r2SCAN+rVV10 gives an inhibitor layer of acetic acid (bound by AcOH + OH* → C2H3O2* + H2O) on amorphous MoO3 slab with a surface OH density of 4.1 per nm², modeling the native oxide on molybdenum (grafting density 0.7 molecules/nm², 1.46 nm² simulation cell) (remark: one patch of a glass that a learned potential made) a fraction of the surface covered by the molecules' van der Waals spheres of 0.13, a diameter of the widest opening of 10.0 Å and a mean height of the molecules' top atoms above the surface of 2.6 Å.
HISS predicts that interstitial H in amorphous In-Zn oxide (In:Zn = 1:3) (remark: a learned potential made the glass; not checked against measurements; in r2SCAN it would probably ionise first at some sites; a larger cell would probably lower r2SCAN's barrier at some sites) has a standard deviation over sites of the lowest single-hop barrier (charge -1, H moves among the metals) of 0.43 eV.
rev-vdW-DF2 predicts that the band of the O-H stretch of OH bonded to Si (2 modes per cell) at the reacting site before the step O-H* + SiCl4 → O-SiCl3* + HCl on a-SiO2 (4.1 OH/nm²) (supercell cross-section 1.5 nm²) (remark: not checked against measurements; one small patch, and a learned potential made the glass) has an infrared intensity (per cell, field normal to the surface) of 61 km/mol.
ωB97M-V/SMD//B3LYP-D4 gives the second transition state in the aqueous cleavage of the Si-C bond of Si(OH)F2-CH2SiH3 (a cluster model of SiC or SiCO) by OH⁻ (3 further explicit waters, etchant at 1 mol/L, associative path; at this point: Si-C breaks and H transfer) a Si-C Wiberg bond order (bond to the leaving group) of 0.17, an intrinsic atomic orbital charge on the central Si of 1.99 e and an intrinsic atomic orbital charge on the leaving C of -1.20 e.